According to r2SCAN+U, FO₁₁V₆ in No. 6 has a μ_0M_s of 0.45 T.
At the DFT-r2SCAN level, MnNi₂Rh in No. 119 shows a lightness (L*) of 85, an a* (CIELAB colour) of 0.00, a b* value of 0.00 and a CIELAB chroma C* of 0.00.
At the DFT-r2SCAN level, Mn₃NiSc₂ in No. 194 shows an unscreened plasma energy of the conduction electrons of 2.49 eV, an energy of the lowest-lying plasmon of 13.94 eV, a quasi-static Q_LSPR (−ε1/ε2) at 633 nm of 0.11, a solar absorptance of an opaque sample of 42 %, a visible light transmittance of a 10 nm film of 24 % and an average interband ε₂ between 800 and 2500 nm of 38.
At the r2SCAN+U+rVV10 level, KCuCoCl5 in C2/c shows a magnetization M of 0.00 μB per atom.